{"compound": "reaction Ta(N(CH3)2)3(NH)* → Ta(HN(CH3)2)(N(CH3)2)2N* on N-terminated ε-TaN(10-11)", "method": "rev-vdW-DF2", "remark": "this method missed its lab check", "activation energy from the adsorbed reactant [eV]": 1.34}
{"compound": "CH₃CH* dissociation to CH₂CH* + H* over Si-terminated TiSi(210) (lattice constants b < c < a)", "method": "RPBE//rev-vdW-DF2", "activation energy from the adsorbed reactant [eV]": 0.67}
{"compound": "SiH₃OC(CF₃)(CHC(CF₃)(O))(ads) → SiH₂OC(CF₃)(CHC(CF₃)(O))(ads) + H(ads) on Cu(111)", "method": "harmonic transition-state theory on RPBE//rev-vdW-DF2", "remark": "it probably has a faster way to split", "log10 kb (s⁻¹ per site, unit coverages) at 300 °C": 1.3, "log10 γ at 300 °C, γ = reaction probability per gas-surface collision": -19.5}
{"compound": "SiH* → H* + Si* on Ir(211)", "method": "RPBE//rev-vdW-DF2", "activation energy from the adsorbed reactant [eV]": 0.30}
{"compound": "Al(acac) adsorbed on Al-terminated θ-CuAl2(001)", "system": "acac: acetylacetonate", "method": "r2SCAN+rVV10//rev-vdW-DF2", "remark": "the same calculation in rev-vdW-DF2 missed its lab check; the surface itself rearranges", "ΔEf [Al(s), CH₄(g), H₂O(g), H₂(g) reference] [eV]": 3.68}
{"compound": "SiC", "space_group": "P6₃mc", "system": "copper on the silicon sublattice at the Si core of a basal 30° Shockley partial, 4H polytype, Burgers vector 1/3⟨1-100⟩, line along ⟨11-20⟩, glide plane (0001), core structure: glide set, with its core atoms paired along the line, one defect per 12.3 Å of line", "method": "r²SCAN", "shortest interatomic distance to Cu at the core in charge state 0 [Å]": 1.89, "Löwdin charge on Cu at the dislocation core in charge state 0 [e]": 0.98, "m_Hirshfeld(Cu) at the dislocation core, q = 0 [μB]": 0.34, "core-centre distance of the minimum-energy site, charge 0 [Å]": 0.3, "excess Voronoi volume, in the undecorated dislocation core, of the lowest-energy site for defect charge 0 [%]": 11.6}
{"compound": "single Ru adatom on Ta(110) with Si in a quarter of its top layer", "method": "transition-state theory on r2SCAN+rVV10", "remark": "not checked against measurements; a lower route may have been missed; the added element's arrangement is assumed", "hop frequency per pathway in the easiest direction at 25 °C [s⁻¹]": 1.6e-14, "hop frequency per pathway in the easiest direction at 100 °C [s⁻¹]": 3.3e-09, "hop frequency per pathway in the easiest direction at 250 °C [s⁻¹]": 0.0037, "hop frequency per pathway in the easiest direction at 400 °C [s⁻¹]": 8.3}
{"compound": "a-Si₃N₄ with an areal density of 4.3 per nm² for NH₂ and 4.3 per nm² for NH", "system": "reaction N-H* + Hf(NEtMe)4 → N-Hf(NEtMe)3* + HNEtMe (Hf(NEtMe)4 = tetrakis(ethylmethylamido)hafnium) at a full inhibitor layer of butanal (bound by butanal → C4H8O*; 0.9 per nm²), 1.16 nm² supercell, gas pressure 10 Pa", "method": "transition-state theory on HSE06-D3(BJ)//r2SCAN+rVV10", "remark": "not checked against measurements; crowded by its periodic images; its edge-sharing tetrahedra may be unusually reactive; one patch of a glass that a learned potential made; the slab has a lower form; with estimated vibrations", "Arrhenius Ea of the reaction from the adsorbed state at 250 °C [eV]": 0.55, "log10 of the rate constant from the adsorbed state in s⁻¹ at 250 °C": 5.8}
{"compound": "amorphous In-Ga-Zn-O (In:Ga:Zn = 3:1:2)", "system": "In atom (with a share of the trapped electrons; neighbours O at 2.27, 2.33 and 2.35 Å; nearest metal Zn at 3.32 Å; 1.66 Å from the defect) at an O vacancy (charge 0; the missing O was bonded to 2 In and 1 Ga; nearest metals In at 1.7 Å, In at 2.3 Å, Ga at 2.4 Å, Ga at 3.1 Å and Zn at 3.5 Å)", "method": "HSE06 on r2SCAN geometries", "remark": "such values missed their lab check, which had only other elements; a learned potential made the glass; it may ionize in a larger cell", "QCC C_Q for In-115 [MHz]": 111, "EFG asymmetry parameter η": 0.71}
{"compound": "La_Hf–V_O pair at the 180° (010) DW in polar o-phase Hf₀.₅Zr₀.₅O₂ (Pca2_1)", "system": "tetragonal pattern maintained, in-register polar layers, cation planes alternating along the c axis, defect charge +1, sites (0, 0, 0) and (0.25, -0.25, 0.25) in nonpolar parent coordinates, O site with CN = 3, DW area per defect 53 Å², DW motion keeping each O in its cation tetrahedron", "method": "PBEsol on r2SCAN+rVV10 geometries", "remark": "not checked against measurements; the defect changes its form as the wall passes; a layer can be half reversed, so the wall's places are only nominal; the defect's form is only metastable; the wall slides freely from some places; uncorrected for its images' field, which can attract the wall", "energy barrier for the domain wall to step through the defect in the easier direction [eV]": 0.025, "barrier to the wall stepping through the defect in the less favourable direction [eV]": 1.312}
{"compound": "F on O's site in amorphous In-Ga-Zn oxide (In:Ga:Zn = 1:3:2)", "system": "at an O site originally bonded to Ga at 1.82 Å, Ga at 1.83 Å, Zn at 1.99 Å", "method": "HSE06 (relaxed in HSE06)", "remark": "a learned potential made the glass; not checked against measurements; one site in one model", "V_O filling energy per ½F₂ (charge 0 vacant, +1 occupied, εF at the CBM, negative if energy is released) [eV]": -3.52, "V_O filling energy per ½F₂ (charge +2 vacant, +1 occupied, εF at the CBM, negative if energy is released) [eV]": -5.45}
{"compound": "pair of neutral Cr and Se atoms in vacuum", "system": "energies in the center-of-mass system, collision at zero impact parameter, lowest state found", "method": "scalar-relativistic Hartree-Fock", "remark": "not checked against measurements", "classical turning point at 1000 eV [Å]": 0.548, "classical turning point at 3000 eV [Å]": 0.3844}
{"compound": "an isolated pair of neutral F and K atoms", "system": "lowest electronic state found, relative to the separate atoms", "method": "scalar-relativistic PBE0", "remark": "not checked against measurements", "interatomic potential energy U(r) at r = 1.5 Å [eV]": 0.392, "interatomic potential energy U(r) at r = 1.6 Å [eV]": -1.683, "interatomic potential energy U(r) at r = 1.8 Å [eV]": -3.965}
{"compound": "hexagonal La2O3", "space_group": "P-3m1", "system": "Ni on La's site", "method": "r2SCAN with HSE06 band edges", "remark": "less sure for a partly filled d or f shell; r2SCAN misplaces the host's 4f levels; the host's gap may be too narrow; this method missed its lab check", "transition level ε(2+/0) measured from the VBM [eV]": 1.21, "transition level ε(2+/0) measured down from the CBM [eV]": 4.08, "transition level ε(0/−) measured from the VBM [eV]": 1.90, "transition level ε(0/−) measured down from the CBM [eV]": 3.39, "transition level ε(−/2−) measured from the VBM [eV]": 3.38, "transition level ε(−/2−) measured down from the CBM [eV]": 1.90}
{"compound": "CuAu-I ordered InGaAs2", "space_group": "P-4m2", "system": "S on As's site, In and Ga in alternate (001) planes (the real alloy is mostly random), charge +1, atom: As with 2 Ga at 2.48 Å and 2 In at 2.61 to 2.64 Å, 4.1 Å from the defect", "method": "r²SCAN", "ground-state Bader charge of As [e]": -0.69, "Bader charge difference Δq of As (defective minus pristine crystal) [e]": 0.00}
{"compound": "missing oxygen atom near the interface of o-Hf₀.₅Zr₀.₅O₂(100) on a-SiO₂", "system": "5.0 Å into the amorphous SiO2 from interface 1, total charge 0, reaction: Si-Si + H2 → Si-H + H-Si", "method": "r2SCAN + harmonic transition-state theory", "remark": "one path at one site in one model; may include a change elsewhere in the stack; only H's modes are counted; no tunnelling; not checked against measurements", "H/D KIE for the forward step at 125 °C": 1.6, "H/D KIE for the forward step at 400 °C": 1.8, "kinetic isotope effect on the reverse rate constant, kH/kD, at 125 °C": 2.6, "kinetic isotope effect on the reverse rate constant, kH/kD, at 400 °C": 1.9}